Ga2InAs3 [C2221, #20] by PBEsol -> enthalpy of formation -0.27 eV per atom
CrZrHf2N4 [Pmmm, #47] by LDA (remark: doubtful: it includes the strain energy of another functional's geometry) -> enthalpy of formation -1.97 eV per atom